Simulation summary

DFT-r2SCAN run on ordered Ca₀.₅Sr₀.₅Sc₂O₄ (P3̄1m, #162) (remark: doubtful) finished: hole conductivity effective mass (directional harmonic mean) = 2.808 m_0
r²SCAN+D3(BJ) run on C₁₀F₄N₄S₄ (P2₁/c, #14), at the lattice parameters of C₁₀H₄N₄S₄ finished: avg. NN distance rNN = 1.394 Å, d_avg (F site to first-shell neighbours) = 1.321 Å
SevenNet-0 (machine-learned potential) run on FO₄Rb₃ (I4/mmm, #139) finished: lowest zone-center optical phonon frequency (negative if imaginary) = 17.95 cm^-1
rVV10 run on Nb₂S₁₀Sn₃ (C2/m, #12) finished: hole conductivity effective mass (directional harmonic mean) = 0.862 m_0
DFT-HSE06 run on ordered Ca₀.₅Sr₀.₅InCl₃ (R3, #146) finished: calculated bandgap = 4.68 eV
DFT-r2SCAN run on Be₂HgTe₅Zn₂ (I4̄m2, #119) finished: average volume per atom = 27.4 Å3/atom
rev-vdW-DF2 run on Ce₂Cl₂Ge (P3̄m1, #164), under an applied pressure of 2 GPa finished: magnetic moment = 0.36 μB/atom
DFT-HSE06 run on MnIr2 (C2/m) (remark: not the ground state; doubtful) finished: electronic density of states near the Fermi level (within about 0.2 eV) = 0.731 states/eV per atom
rSCAN run on C14H16N2O6 (P-1), at 4 GPa (remark: doubtful) finished: me* = 3.31 m_0
DFT-r2SCAN run on Al₆CoCu₃ (P3m1, #156) finished: formation enthalpy = -0.32 eV/atom
MS-PBEl run on GaVO4 (I41/amd) finished: strong optical absorption onset E_onset at 10 μm⁻¹ = 3.727 eV, R(589 nm) = 16.70 %, n(589 nm) = 2.382, extinction coefficient at 589 nm = 0.000, n(193 nm) = 1.503, extinction coefficient at 193 nm = 1.187
v2-sregTM run on Cr3B4 (Immm) finished: electronic density of states near the Fermi level (within about 0.2 eV) = 0.637 states/eV per atom
DFT-r2SCAN run on Ni5AgCu4Sb2 (Cm) finished: mean bond length between the Sb site and its 14 nearest neighbours = 2.739 Å
PET-OMat-S (machine-learned potential) run on Zr2PtNi (P21/m) finished: average volume per atom = 18.1 Å3/atom
r²SCANh run on F₂H₁₈N₂Pb₆Pd (C2/m, #12) finished: calculated lowest direct bandgap = 2.464 eV
r²SCAN+rVV10 run on CeNiAl (P-62m), on the lattice of CeNiCd (remark: doubtful: the average over energy may be far from the value at the Fermi level itself, and can even change the other way) finished: electronic density of states near the Fermi level (within about 0.2 eV) = 1.716 states/eV per atom
DFT-PBEsol run on RhSnTe (P2₁/c, #14), under an applied pressure of 0.5 GPa finished: average volume per atom = 21.9 Å3/atom
DFT-r2SCAN run on CoCu₇ (Fm3̄m, #225) (remark: not the ground state) finished: electronic density of states near the Fermi level (within about 0.2 eV) = 0.332 states/eV per atom, spin polarisation in the vicinity of the Fermi level = -11.47 %, highest spin moment of any atom = 1.803 μ_B
DFT (LDA) run on Ge₂O₆PbSr (Fm3̄m, #225), uniaxial strain ε = +0.75% along [111] finished: average volume per atom = 11.1 Å3/atom
PBEsol+DMFT run on VZn₃ (P6₃/mmc, #194), at the lattice parameters of VAu₃ finished: largest screened d-shell local moment in the paramagnetic phase = 3.939 μ_B, instantaneous d-shell moment (maximum over sites) = 4.096 μ_B
DFT-HSE06 run on MgPbSnTe3 (P3m1) finished: calculated lowest direct bandgap = 0.949 eV
DFT-PBEsol run on Ge₂Nb₂W (P4/mbm, #127) finished: electronic density of states near the Fermi level (within about 0.2 eV) = 0.601 states/eV per atom, isotropic shear modulus μ (Hill approximation) = 105.2 GPa, Young's modulus (Voigt–Reuss–Hill average) = 270.5 GPa, C11 = 343.5 GPa, C12 = 164.4 GPa, C13 = 152.8 GPa
PET-OMat-S (machine-learned potential) run on NbNiO₃ (R3̄c, #167) finished: lowest zone-center optical phonon frequency (negative if imaginary) = -101.6 cm^-1
GW (G₀W₀@HSE06) run on Pb₅Se₆Zn (C2/m, #12), uniaxial strain ε = +1% along [001] finished: calculated lowest direct bandgap = 1.118 eV